[DD-RSH-CAM] zinc-blende BP, Ni-on-B substitution: distance from the Ni atom to its nearest neighbour, P (charge +1) = 2.16 Å, displacement of the Ni atom from the lattice site (charge +1) = 0.12 Å, distance from the Ni atom to its nearest neighbour, P (charge 0) = 2.13 Å, displacement of the Ni atom from the lattice site (charge 0) = 0.19 Å, distance from the Ni atom to its nearest neighbour, P (charge -1) = 2.12 Å, displacement of the Ni atom from the lattice site (charge -1) = 0.17 Å
[transition-state theory on r2SCAN-D4//PBE0-D3(BJ)] gas-phase reaction GaMe2(OMe) → GaHMe2 + HCHO (remark: not checked against measurements; the saddle lies below the separated products): log10 of the high-pressure rate constant in s⁻¹ (200 °C) = -2.8, log10 of the high-pressure rate constant in s⁻¹ (300 °C) = 0.0, log10 of the high-pressure rate constant in s⁻¹ (400 °C) = 1.9
[r2SCAN molecular dynamics] bare Mo(110), one impact of a neutral 5 eV H atom, incident along the normal, on a line that passes 0.87 Å from Mo at the top and 0.84 Å from Mo 2.1 Å below the top, slab at 0 K, depths below the host's highest atom, negative above it (remark: one trajectory, not a mean; leaves out the loss to the electrons, which may be larger): depth of the projectile (at 9.5 fs) = -0.32 Å, depth of the projectile (at 11.5 fs) = -0.25 Å, depth of the projectile (at 17.2 fs) = -0.79 Å, depth of the projectile (at 22.3 fs) = -1.97 Å, depth of the projectile (at 28 fs) = -2.88 Å, depth of the projectile (at 34.1 fs) = -3.48 Å
[HSE] rutile (TiO2), interstitial H atom neighboring an interstitial H atom, charge 0, spin 1, about C1 symmetry, nucleus: O with 3 Ti at 1.87 to 2.02 Å, 2.02 Å from the atom with the most spin, mean of 2 alike (remark: the sign means little, as η is near 1): quadrupole coupling eQVzz/h of ¹⁷O = 1.29 MHz, field-gradient asymmetry η = 0.97
[HSE06 on r2SCAN geometries] amorphous In-Ga-Zn-O (In:Ga:Zn = 3:1:2), O atom (bonded to 1 In, 1 Ga and 2 Zn at 1.90 to 2.32 Å), defect-free, melt-quenched sample 3 (remark: such values missed their lab check; a learned potential made the glass): quadrupole coupling C_Q of ¹⁷O = -2.37 MHz
[vdW-DF2] B2H6 on bare NiSi(010), Miller indices referred to the Pnma cell with b as the short axis, molecular adsorbate, areal density 0.89 nm⁻² (remark: not checked against measurements; the thin slab distorts; the surface is metastable, as it has a lower form; at best metastable, as a reacted form is lower in r2SCAN+rVV10; a bond of the surface opens): adsorption energy (negative if bound) = 0.15 eV
[RPBE//rev-vdW-DF2] MoOBr3* decomposition to MoBr3* + O* over Mo/N-terminated β-Mo2N(001) (remark: a much lower path may exist; a reactant or product has no intact minimum): activation barrier from the adsorbed reactant = 1.65 eV
[ωB97M-V//ωB97X-D3(BJ)] gas-phase dissociation TaCl4(dmae)⁻ → TaCl3(dmae)⁻ + Cl, dmae: 2-dimethylaminoethoxo (remark: not checked against measurements): dissociation energy at 0 K = 4.84 eV
[LAK with a full core hole on r2SCAN geometries] amorphous In-Ga-Zn-O (In:Ga:Zn = 1:1:2), O atom (neighbours Zn at 1.93 Å (which has 4 O), In at 2.05 Å (5 O), In at 2.17 Å (5 O)), quenched structure 2, no defects, broadening of 1 eV, energy axis shifted so the ZnO peak matches experiment (remark: such values missed their lab check; a learned potential made the glass): onset of the O K-edge absorption (where the cross-section reaches 0.25 Mb) = 531.21 eV, centroid of the O K-edge absorption (over 528 to 548 eV) = 538.26 eV, peak energy of the O K-edge absorption (1st of 3 peaks) = 532.8 eV, peak energy of the O K-edge absorption (2nd of 3 peaks) = 536.9 eV, peak energy of the O K-edge absorption (3rd of 3 peaks) = 546.6 eV
[PBE0-D3(BJ)//ωB97X-D3(BJ)] gaseous HfF3(NH2), name: amidotrifluorohafnium (remark: not checked against measurements): vertical ionization energy = 10.49 eV, adiabatic ionization energy = 9.87 eV, adiabatic electron affinity = 0.06 eV, anion vertical detachment energy = 1.71 eV
[r2SCAN+rVV10] Ir(111), with a quarter layer of O in fcc hollows (2×2), after adsorbing 7.9 Cl per nm², removal of one surface atom as IrCl(g), in-plane supercell area: 1.02 nm2 (remark: not checked against measurements; an upper bound; its electronic state is in doubt): removal energy (at the easiest site found, with any ligands taken from the surface) = 5.84 eV
[GGA-PBEsol] diffusion of the Si self-interstitial along the coincidence interface of Si-terminated CoSi2(111) with Ta-terminated WC-type TaN(0001), matched at 7:12 surface cells, rotated by 10.9°, TaN strained by -2.2% and -2.2% (remark: the same calculation in r2SCAN missed its lab check; an idealized interface; may depend on the cell's width): migration barrier (along [-101]) = 1.73 eV, migration barrier (along [1-21]) = 1.73 eV
[r2SCAN+rVV10] amorphous SiO2 with 4.1 OH per 100 Å² of surface, reaction [C5H13O2Si]* + Ru(dmbd)(CO)3 → [C5H13O2Si]Ru(dmbd)(CO)2* + CO (Ru(dmbd)(CO)3 = tricarbonyl(2,3-dimethylbutadiene)ruthenium) at a full inhibitor layer of trimethoxy(propyl)silane (bound by Si(nPr)(OMe)3 + H* → SiC5H13O2* + CH4O; 2.8 per nm²), less one molecule per cell,, 1.45 nm² periodic slab model (remark: not checked against measurements; one patch of a glass that a learned potential made; the slab has a lower form): reaction energy (from the separated reactants to the adsorbed products) = 0.97 eV, reaction energy (from the separated reactants to the separated products) = 1.15 eV
[r2SCAN+rVV10 with HSE06 band edges] 2H-MoS2, Er-on-Mo substitution (remark: the carriers may be the host's own; this method missed its lab check; 4f levels left out): transition level above valence band (0/-1) = 0.17 eV, transition level below conduction band (0/-1) = 1.31 eV, transition level above valence band (-1/-2) = 0.92 eV, transition level below conduction band (-1/-2) = 0.56 eV
[PBE0-D3(BJ)] the gas-phase reaction Zn(NMe2)(OH) → Zn(OH) + NMe2: Zn-N distance to the leaving ligand in the reactant = 1.787 Å, total Wiberg-Mayer bond order to the leaving ligand = 0.55, relaxed force constant of the bond that breaks = 333 N/m, Bader charge on the leaving ligand in the reactant = -0.51 e, electronic dissociation energy to unrelaxed fragments = 280 kJ/mol
[DD-r2SCAN] wurtzite ZnO, N-on-O substitution, net spin moment: 2 μB for charge +1, 1 μB for charge 0 (remark: one charge is never the lowest (negative U); such values missed their lab check): emission width at 0 K (electron capture at charge +1) = 0.46 eV
[r2SCAN-D4//ωB97X-D3(BJ)] gas-phase CHI3 fragmenting into CI3 and atomic hydrogen (remark: not checked against measurements): bond dissociation energy at 0 K = 3.63 eV
[RPBE] δ-TiN, Zr-on-Ti substitution (remark: not checked against measurements): relaxation volume = 5.9 Å³, slope of the formation energy with tensile biaxial strain in the (001) plane = -148 meV/%, slope of the formation energy with tensile strain under uniaxial stress along [100] = -60 meV/%
[r2SCAN molecular dynamics] clean Au(111), recoil ejection of Au from the surface, outermost Au atom (9 Au–Au bonds to the surface) given a recoil energy of 4.587 eV along the outward normal, 0.87 nm² cell, 0 K, single trajectory: rise of the Au (at 252.41 fs) = 3.52 Å, rise of the Au (at 330.41 fs) = 4.01 Å
[r2SCAN+rVV10] hexafluoroacetylacetone (enol) adsorbed on fluorinated monoclinic HfO2(001), with 7.6 bridging F per nm², molecular adsorbate, areal density 0.95 nm⁻² (remark: one of several forms of this termination; the surface is metastable, as it has a lower form; at best metastable, as a reacted form is lower in r2SCAN+rVV10): net Bader charge on the adsorbate = -0.18 e, vacuum level shift on adsorption = -0.13 eV
[r2SCAN+rVV10] Co(acac)2 adsorbed on bare Cu(111), molecular adsorbate, areal density 0.67 nm⁻²: net Bader charge on the adsorbate = -0.22 e, work function change on adsorption = -1.23 eV, magnitude of the adsorbate's Hirshfeld spin moment = 0.60 μB
[harmonic transition-state theory on RPBE//rev-vdW-DF2] reaction Ru(MeCp)2* → Ru(cyclo[C(CH2)CHCHCHCH])(MeCp)* + H* on Ru(0001) (remark: the reactant is unbound in this method, so this means little): log10 of the forward rate constant in s⁻¹ (200 °C) = 7.0, log10 of the forward rate constant in s⁻¹ (300 °C) = 8.1, log10 of the forward rate constant in s⁻¹ (400 °C) = 8.9
[transition-state theory on HSE06-D3(BJ)//r2SCAN+rVV10 with a ωB97M-V cluster correction] (111) face of germanium capped with fluorine atoms, reaction H2(g) + F* → H* + HF(g) (exchange with a surface group; the two bonds swap partners) at a surface Ge atom, 1.25 nm² simulation cell (remark: not checked against measurements): log10 of the rate of crossing the barrier in s⁻¹ (from the gas at 1 Torr, per free site, 300 °C) = -11.2, log10 of the rate of crossing the barrier in s⁻¹ (from the gas at 1 Torr, per free site, 400 °C) = -8.9, log10 of the rate of crossing the barrier in s⁻¹ (from the gas at 1 Torr, per free site, 500 °C) = -7.2
[PBEsol ΔSCF on HSE06 geometries] monoclinic HfO2(001) on amorphous SiO2, Si atom (bonded to 4 O at 1.59 to 1.73 Å; 3.2 Å from the defect's centre; 0.9 Å into the amorphous SiO2 from the interface) at an O vacancy (charge +2; 3.5 Å into the amorphous SiO2 from the interface) in a stack (remark: atoms' shifts narrowly missed their lab check; one small model of the interface; includes a wider rearrangement of the stack; atoms move off their sites; the frozen core made Si's shifts 12% too large in test molecules): core-level Si 2p binding-energy shift (relative to the same atom without the defect) = 1.28 eV, initial-state part of the Si 2p shift (relative to the same atom without the defect) = 1.42 eV, final-state (screening) part of the Si 2p shift (relative to the same atom without the defect) = -0.14 eV
[r2SCAN-D4//ωB97X-D3(BJ)] the gas-phase dissociation SiMe2(NHtBu) → SiMe(NHtBu) + CH3 (remark: not checked against measurements): bond dissociation energy at 0 K = 2.09 eV
[ωB97M-V//r2SCAN+rVV10] amorphous Al2O3 with 7.2 OH per 100 Å² of surface, reaction [C4H12NSi]* + Mo(CO)6 → [C4H12NSi]Mo(CO)5* + CO at a full inhibitor layer of bis(dimethylamino)dimethylsilane (bound by SiMe2(NMe2)2 + H* → SiC4H12N* + C2H7N; 1.8 per nm²), 1.11 nm² periodic slab model (remark: not checked against measurements; an unconfirmed saddle; one patch of a glass that a learned potential made; the slab has a lower form): transition-state energy (relative to the separated reactants) = 1.34 eV, activation barrier (from the adsorbed state) = 1.92 eV
[LAK + Landauer transport] Ta substituting for Ru at the Σ3 (112)[1-10] symmetric tilt grain boundary in CsCl-type RuAl, 4.59 solute atoms per nm² (remark: the same calculation in r2SCAN missed its lab check on pure metals' clean boundaries; the solute changed the boundary's structure; may not be converged): specific resistance added to the clean boundary's = 1.11 fΩ m², specific resistance = 1.81 fΩ m², mean electron reflection probability = 71.2 %, Landauer conductance per area = 0.3932 ×10¹⁵ S/m²
[LAK on r2SCAN geometries] InGaZnO4 quenched into the amorphous state at 3 K ps⁻¹, metal with a share of the trapped electrons at interstitial H (charge -1; with two electrons trapped on metals) (remark: such values missed their lab check; a learned potential made the glass; some sites may ionize in a larger cell; most sites include a lasting rearrangement of the glass; most sites are probably less stable than at charge +1): size of the quadrupole coupling C_Q of ⁶⁷Zn (mean over 5 sites where that is Zn) = 25.0 MHz, size of the quadrupole coupling C_Q of ⁶⁷Zn (lowest of 5 sites where that is Zn) = 8.5 MHz, size of the quadrupole coupling C_Q of ⁶⁷Zn (highest of 5 sites where that is Zn) = 48.2 MHz, scatter (1σ) of the size of the quadrupole coupling C_Q of ⁶⁷Zn (over 5 sites where that is Zn) = 14.5 MHz, size of the quadrupole coupling C_Q of ⁷¹Ga (mean over 10 sites where that is Ga) = 21.1 MHz, size of the quadrupole coupling C_Q of ⁷¹Ga (lowest of 10 sites where that is Ga) = 8.0 MHz
[B3LYP-D4/C-PCM with no outer waters] aqueous [TiO(H2PO4)2(H2O)3], distorted octahedral, singlet, ligand bound by 2 phosphoryl O, protonated at phosphoryl O ×4; ligand, in any protonation state: phosphate: highest harmonic wavenumber = 3822 cm-1
[RPBE] P substituting for Si at the Σ9 (221)[1-10] symmetric tilt grain boundary in fluorite CoSi2, one solute atom per 1.27 nm² (remark: not checked against measurements): Rice-Wang change in the work of separation per solute atom (negative if embrittling) (solute at its most stable site on either fracture surface) = -0.48 eV
[transition-state theory on RPBE//r2SCAN+rVV10] clean silicon (001) surface with a 2×1 reconstruction, reaction AsH3(g) → AsH2* + H* (dissociative adsorption) at the two atoms of one dimer (bare Ge and bare Ge), 2.36 nm² simulation cell (remark: r2SCAN+rVV10 missed its lab check on barriers): log10 of the rate of crossing the barrier in s⁻¹ (from the gas at 1 Torr, per free site, 400 °C) = -1.3, log10 of the rate of crossing the barrier in s⁻¹ (from the gas at 1 Torr, per free site, 600 °C) = -0.4, log10 of the rate of crossing the barrier in s⁻¹ (from the gas at 1 Torr, per free site, 800 °C) = 0.2, log10 of the rate of crossing the barrier in s⁻¹ (from the gas at 1 Torr, per free site, 1000 °C) = 0.7
[HSE] 4H-SiC, interstitial Pd atom: distance from the Pd atom to its nearest neighbour, C (charge +2) = 1.84 Å, distance from the Pd atom to its nearest neighbour, C (charge +1) = 1.94 Å, distance from the Pd atom to its nearest neighbour, C (charge 0) = 1.98 Å